Computed values

We ran HSE on GaAl₅As₃Sb₃ [P3m1] and found that its calculated largest energy gap near the Fermi level is 0.757 eV and its calculated HOMO-LUMO energy gap ΔEHL is 0.757 eV.
We ran PET-OMAD-S (machine-learned potential) on Sc2Au4ZnGa [R-3m] and found that its enthalpy of formation is -0.64 eV/atom.
We ran HSE on a neutral Ga-on-Ag antisite defect in Ag₂InGaTe₄ [I4̄2m] (32-atom supercell, referenced to the pure elements) (remark: doubtful: it includes the strain energy of another functional's geometry) and found that its ΔEf is 1.42 eV.
We ran HSEsol on Y₄N₃(100) surface [I4/mmm] (thickness t = 12.2 Å) (remark: doubtful: it includes the strain energy of another functional's geometry) and found that its surface energy per unit area is 1.09 J/m^2.
We ran r2SCAN+D3(BJ) on WMoSSe3 [P21/m] and found that its hole effective mass mh* harmonically averaged over directions is 0.854 mₑ.
When a neutral vacant Ga site in BiGaO₃ [P2₁/c] (40-atom host supercell) is calculated with r2SCAN+D4, the calculated largest energy gap near the Fermi level is 1.955 eV and the calculated HOMO-LUMO energy gap ΔEHL is 0.363 eV.
We ran SevenNet-0 (machine-learned potential) on substitutional Zn on the Cu site in TiCoCu [P4/nmm] (1 of 8 replaced) and found that its substitution energy E_sub is -0.25 eV.
We ran r2SCAN+SOC on a neutral vacant Ta site (site 3 of 3) in ordered TaAs₀.₄P₀.₆ [P6̄m2] (30-atom host supercell) and found that its near-Fermi-level density of states (DOS, window half-width ≈ 0.4 eV) is 0.428 states/eV per atom.
When substitutional Ir on the Co site in Co₂ZrSi₂ [I4/mmm] (doped with 25% iridium) is calculated with GGA-PBEsol, the near-Fermi-level density of states (DOS, window half-width ≈ 0.4 eV) is 0.526 states/eV per atom.
When CaAu₂GaAl(100) surface [P4/nmm] (thickness t = 8.6 Å) is calculated with r²SCAN, the surface energy per unit area is 0.99 J/m^2.
When InSnBi(110) surface [F4̄3m] (thickness t = 7.8 Å) is calculated with GGA-PBEsol, the surface energy per unit area is 0.30 J/m^2.
We ran GGA-PBEsol on a neutral vacant Ca site in Ba₂CaSnTe₄ [P2/m] (32-atom supercell, referenced to the pure elements) and found that its ΔEf is 5.41 eV.
When substitutional Te on the Sb site (site 2 of 2) in La₄Sb₃Bi [I4/mmm] (1 of 12 replaced) is calculated with r2SCAN+SOC, the near-Fermi-level density of states (DOS, window half-width ≈ 0.4 eV) is 0.184 states/eV per atom.
When the neutral Li self-interstitial in ordered Rb₀.₅Li₀.₅Br [Immm] (40-atom supercell, referenced to the pure elements) is calculated with SevenNet-0 (machine-learned potential), the ΔEf is -0.94 eV.
We ran GGA-PBEsol on substitutional Pd on the Cu site in BaCu₂Al₃ [P6/mmm] (1 of 12 replaced) and found that its near-Fermi-level density of states (DOS, window half-width ≈ 0.4 eV) is 0.391 states/eV per atom.
When Rb5CoTeO2 [P4/mmm] is calculated with GGA-PBEsol, the maximum site-projected spin moment is 1.643 μ_B.
When V substituting for Cr in Mo2CrMn3 [R-3m] (1 in 4) is calculated with GGA-PBEsol, the near-Fermi-level density of states (DOS, window half-width ≈ 0.4 eV) is 1.346 states/eV per atom.
We ran r2SCAN+D3(BJ) on substitutional Bi on the Se site (site 1 of 4) in 6R-TaSe₂ (1 of 16 replaced) (remark: doubtful: the cells may differ in a second way, such as a distortion that only some of them made, so their differences needn't come from the stated change) and found that its near-Fermi-level density of states (DOS, window half-width ≈ 0.4 eV) is 0.518 states/eV per atom.
We ran r2SCAN+SOC on substitutional Na on the Si site (site 6 of 7) in 21R-SiC (doped with 14.3% sodium) (remark: doubtful: the moment doesn't fit the electron count, so bands are partly filled on this k-mesh) and found that its calculated HOMO-LUMO energy gap ΔEHL is 0.000 eV.
We ran GGA-PBEsol on Tl₄InBr₅(110) surface [I4/m] (thickness t = 14.6 Å) and found that its calculated VBM–CBM gap is 1.81 eV.
When La₂GaTe [Cmcm] is calculated with r2SCAN+SOC, the near-Fermi-level density of states (DOS, window half-width ≈ 0.4 eV) is 0.704 states/eV per atom.
We ran LAK on Zr₃TiSi₄O₁₆ [C2] (remark: doubtful: it includes the strain energy of another functional's geometry) and found that its energy of mixing ΔE_mix (reference states: ZrSiO₄ and TiSiO₄, both in space group I41/a) is 13.46 meV atom⁻¹.
When a neutral Cl vacancy (site 2 of 3) in Hg2AsCl2 [C2/m] (40-atom cell) is calculated with r²SCAN (remark: doubtful: a label or description may not fit the structure that was computed), the average displacement of first-nearest-neighbor atoms away from the defect site is 0.282 Å.
When substitutional Zn on the In site (next to 2 Ca, 8 In and 2 Rh) in CaRhIn₄ [Pmma] (1 of 16 replaced) is calculated with HSE, the near-Fermi-level density of states (DOS, window half-width ≈ 0.4 eV) is 0.253 states/eV per atom.